Simulation summary

α-cristobalite SiO2(101) with 4.9 single silanols per nm², band of the Si-O stretch of OH bonded to Si (mixed with the bend of OH bonded to Si; motion of the slab's own bonds; 5 modes per cell) at the reacting site before the step O-H* + Ru(EtCp)(dmpd) → O-Ru(EtCp)* + Hdmpd (dmpd = 2,4-dimethylpentadienyl), 1.6 nm² cell | r²SCAN+rVV10 (remark: such values missed their lab check in r2SCAN+rVV10) | intensity-weighted band center in the harmonic approximation: 915 1/cm | ω$_{harm}$ (D in place of H): 873 1/cm